At the Stillinger-Weber (force field) level, Cd₂ZnSe₃ (P3m1) shows a volume per atom of 26 Å³ per atom. According to PBEsol+DMFT, L21 ZrCo₂Ga ((001) biaxial strain, ε = +2%) has a long-time d-shell moment in the paramagnet (maximum over sites) of 0.399 μ_B, a largest equal-time local magnetic moment of any d shell of 1.448 μ_B and a mass enhancement factor of 1.782. According to vdW-DF3-opt1, ZrMoSi (Pnma) ((001) biaxial strain, ε = +0.75%) has a theoretical VBM–CBM gap of 0.0 eV. At the HSE06 hybrid DFT level, Ba₂SnTe₃ (C2/c) (under 3 GPa) shows a volume per atom of 37 Å³ per atom. According to SOGGA, RePt3O6 (Cmmm) (on the lattice of MnPt3O6) has an electronic density of states near the Fermi level (within about 0.2 eV) of 0.518 states/eV per atom. According to r2SCAN+rVV10, SrMoCO₂ (P4/mmm) (remark: doubtful) has an electronic density of states near the Fermi level (within about 0.2 eV) of 0.406 states/eV per atom. According to r2SCAN meta-GGA, Sb₃Te₄ (P6₃/m) (in the unit cell of Sb₃Se₄) has an electronic density of states near the Fermi level (within about 0.4 eV) of 0.445 states/eV per atom. According to HSE06 hybrid DFT, Ga₂As₂Se₃Te₃ (P2/m) (uniaxial strain ∥ [010]: +0.5%) has a theoretical VBM–CBM gap of 0.0 eV.